pyrite-type ZnSe2 [Pa-3] by LDA => mean atomic volume 20.4 Å³ per atom
BAl3As4 [Amm2] by LDA => hole effective mass (harmonic mean over directions) 0.182 m_e
Ti2ZrBa3O9 [P4/mmm], +3% (100) biaxial strain, out-of-plane dimension fixed by HSE03 => calculated Eg^dir 3.037 eV
GeBi2SeTe3 [R3m] by r2SCAN+rVV10 (remark: doubtful: it includes the strain energy of another functional's geometry) => E_f -0.01 eV/atom